Formula	Symmetry	Case	Functional	Remark	Substitution energy [eV]
hP12-WB2	P63/mmc	Co substituting for W, 1 in 16	r2SCAN	doubtful	1.30